DFT results

Task: estimate the PBE result for MgCd2ZnS4 in Amm2.
Answer: E_f -0.85 eV atom⁻¹

Q: What does LDA give for CoRuSi4 in Pmmn (remark: doubtful: it includes the strain energy of another functional's geometry)?
A: The E_f is -0.45 eV atom⁻¹.

Q: What does PBEsol give for Hf2Ti3N5 in Immm?
A: The E_f is -1.94 eV atom⁻¹.

Task: estimate the LAK result for Ge4Se3Te in Cmc2_1 (remark: doubtful: it includes the strain energy of another functional's geometry).
Answer: E_f -0.04 eV atom⁻¹

Task: estimate the PBE result for Ta2MoCo in Fm-3m.
Answer: E_f -0.14 eV atom⁻¹

Task: estimate the MACE-MPA-0 (machine-learned potential) result for Pb2ZrTiO6 in I4/m.
Answer: E_f -2.50 eV atom⁻¹

Q: What does LAK give for Zr3NbMoWN6 in Cm (remark: doubtful: it includes the strain energy of another functional's geometry)?
A: The E_f is -1.03 eV atom⁻¹.

Task: estimate the PBEsol result for Cs5Rb6NaO12 in Pmm2.
Answer: E_f -1.08 eV atom⁻¹